DFT results

compound  space group  method  position of the strongest infrared absorption band [1/cm]  IIR of the strongest band [km/mol]  total integrated IR intensity [km/mol]  largest ωLO among the polar modes [1/cm]
MnCo3Se4  P-43m, No. 215  r2SCAN+U and PBEsol+U  222  624  825  270